Crystal, Case, Functional, Remark, "q_Si (IAO, ground state) [e]"
4H-SiC(1-100)/SiO2 interface structure, Si atom (bonded to 3 O at 1.62 to 1.69 Å and 1 Si at 2.48 Å; 1.2 Å from the defect's centre; 3.7 Å into the amorphous SiO2 from the interface) at an O vacancy (charge 0; 2.6 Å into the amorphous SiO2 from the interface) in a stack, hybrid DFT (HSE06), one small model of the interface, 1.44
o-Hf0.5Zr0.5O2(100)/a-SiO2 heterostructure, "Si atom (bonded to 1 H at 1.57 Å, 2 O at 1.61 to 1.67 Å and 1 Zr at 2.83 Å; bonded to the added H; 0.2 Å into the amorphous SiO2 from the interface) at an O vacancy with added H (charge -1; 0.3 Å into the amorphous SiO2 from the interface) in a stack", hybrid DFT (HSE06), one small model of the interface; the alloy is an ordered stand-in; atoms move off their sites, 0.88
model 2 of the amorphous SiO2/amorphous InGaZnO4 heterostructure, Si atom (bonded to 4 O at 1.58 to 1.72 Å; 2.9 Å from the defect's centre; 1.3 Å into the amorphous SiO2 from the interface) at an O vacancy (charge +2; 2.9 Å into the amorphous SiO2 from the interface) in a stack, hybrid DFT (HSE06), one small model of the interface; includes a wider rearrangement of the stack; atoms move off their sites, 1.81
monoclinic HfO2(001) on amorphous SiO2, Si atom (bonded to 3 O at 1.68 to 1.71 Å and 1 Hf at 2.86 Å; 1.3 Å from the defect's centre; 0.6 Å into the amorphous SiO2 from the interface) at an O vacancy (charge -1; spin moment 1 μB; 0.6 Å into the amorphous SiO2 from the interface) in a stack, hybrid DFT (HSE06), one small model of the interface, 0.97